Computed values

Na₂LiPO₄ (space group Pc) by r²SCAN's bands and phonons, by Fröhlich's formula → Fröhlich coupling constant α of the more strongly coupled carrier (r2SCAN phonons) 11.2
CaAl₂Se₄ (space group Cccm) by r²SCAN's bands and phonons, by Fröhlich's formula → Fröhlich coupling constant α of the more strongly coupled carrier (r2SCAN phonons) 1.7
LiF by r²SCAN's bands and phonons, by Fröhlich's formula → Fröhlich coupling constant α of the more strongly coupled carrier (r2SCAN phonons) 11